{"formula": "a-InGaZnO4 cooled at a rate of 270 × 10¹² K/s", "case": "O atom (bonded to 1 In and 2 Ga; to 3 Ga without the defect; 3.60 Å from the defect) at interstitial H (charge -1; as a hydroxyl; nearest metals Ga at 2.5 Å, Zn at 2.6 Å, Ga at 2.6 Å, In at 2.8 Å and Ga at 3.0 Å)", "xc": "r²SCAN", "remark": "not checked against measurements; a learned potential made the glass; metals trap two of the electrons, and in HSE06 such forms are almost never as stable as charge +1; includes a lasting rearrangement of the glass; without the cell's charged background, about 0.2 eV higher per unit of positive charge; with the core hole its sign may differ", "initial-state O 1s binding-energy shift (relative to its element's mean in the defect-free film) [eV]": 0.39, "initial-state O 1s binding-energy shift (relative to the same atom without the defect) [eV]": 0.24}